First-principles data

formula; system; functional; remark; result
OSG (SiCOH) with one methyl group per three Si atoms (modeled as Si₃₀C₁₀O₅₅H₃₀); reaction Si-CH3 + HBr → Si-Br + CH4 of one molecule with one Si-CH3 bond, attack on Si bonded to 3 O and 1 C, cleaving one 1.84 Å bond to C that carries 3 H and 1 Si, at 111°, 111° and 111° to that bond, site chosen for low product energy; rev-vdW-DF2 on r²SCAN+rVV10 geometries; "the same calculation in r2SCAN+rVV10 missed its lab check on reaction energies; the glass is a bond-switching model"; reaction energy (relative to the gas-phase molecule and pristine glass, by-product in the gas phase, negative if exothermic) -0.94 eV
β-Si₃N₄; Ti_{Si}-Si_{N} associate, charge 0, spin 1/2, on the N site with 3 Si at a mean 1.73 Å, about Cs symmetry, nucleus: Ti with 4 N at 2.15 to 2.52 Å and 1 Si at 2.32 Å, part of the defect and with the most spin; PBEsol on HSE06 geometries; "transition-metal guests' couplings missed their lab check; the orbital term is left out, and may be large"; dipolar hyperfine constant T for ⁴⁷Ti (A∥ = a_iso + 2T) 10.7 MHz
carbon-doped oxide (SiCOH) with one CH3 per Si (amorphous Si₂₂C₂₂O₃₃H₆₆ model); one Kr atom, most stable location in one simulation box, center-to-nearest-atom distance in undisturbed glass: 2.09 Å, shortest contact: Kr···H 2.81 Å; rev-vdW-DF2 on r²SCAN+rVV10 geometries; "not checked against measurements; the glass is a bond-switching model"; incorporation energy relative to the isolated gas species (negative if bound) -0.14 eV
a regular Si-N bond near the interface of nitrided SiO2 on the polar faces of 4H-SiC; 0.3 Å into the amorphous SiO2 from interface 1, the Si face, (0001), of 4H-SiC against nitrided SiO2, total charge 0, reaction: Si-N + HF → Si-F + H-N; r²SCAN+rVV10 + transition-state theory with a kT/h prefactor; "one path at one site in one model; an end point may not be fully relaxed; more than one step, with one saddle converged; not checked against measurements"; "log10 of the ZPE-corrected reverse rate constant in s⁻¹ at 125 °C 2.7; log10 of the ZPE-corrected reverse rate constant in s⁻¹ at 400 °C 7.1"